Computed values

## Ta7Ru (I4/mmm, no. 139)
LDA (VWN) results
electronic DOS in a window of about ±0.2 eV centered on the Fermi energy: 0.857 states/eV per atom

## Fe3GaN (Cmcm, no. 63), (001) in-plane biaxial strain of +1%
r2SCAN meta-GGA results
electronic DOS in a window of about ±0.2 eV centered on the Fermi energy: 0.705 states/eV per atom
spin polarization near E_F: -34.90 %
largest single-site spin moment (m_max): 2.397 μ_B
E_strain: 1.466 meV atom⁻¹
mean in-plane normal stress in the tension-positive convention: 2.024 GPa

## Nb3Si2 (P4/mbm, no. 127), (110) in-plane biaxial strain of -3%
r2SCAN meta-GGA results
electronic DOS in a window of about ±0.2 eV centered on the Fermi energy: 0.647 states/eV per atom
E_strain: 38.17 meV atom⁻¹
mean in-plane normal stress in the tension-positive convention: -12.99 GPa

## Cu5Si (pentacopper silicide) (Amm2, no. 38)
DFT (PBEsol) results
electronic DOS in a window of about ±0.2 eV centered on the Fermi energy: 0.270 states/eV per atom